DFT results

1. Al3In2P5 in I-4m2, tetragonal, under 2 GPa: PBEsol volume 21.8 Å³/atom